La2Co4MgZn (space group Amm2), on the lattice of Sc2Co4MgZn by DFT-PBEsol -> electronic DOS in a window of about ±0.2 eV centered on the Fermi energy 0.433 states/eV per atom